Crystal & Symmetry & Functional & C_abs/V of a small sphere in water (400–700 nm) [μm²/μm³] & C_abs/V of a small sphere in water (700–1350 nm) [μm²/μm³] \\
\hline
Sn2Ni2Ce & I4/mmm & DFT-r2SCAN & 18 & 9.2 \\
Ga3RhCa & I4mm & DFT-r2SCAN & 25 & 3.6 \\
Sn2In9Ba3 & Immm & DFT-r2SCAN & 14 & 4.4 \\
Pt4Ni4V & I4/mmm & DFT-r2SCAN & 9.3 & 2.5 \\
AuSb & Fm-3m & DFT-r2SCAN & 7.8 & 1.6 \\
CuPt2Ge & Fmmm & DFT-r2SCAN & 13 & 5.2 \\
Ta3Ge2 & P4/mbm & DFT-r2SCAN & 15 & 4.6 \\
LaNi2Bi2 & P4/nmm & DFT-r2SCAN & 16 & 7.0 \\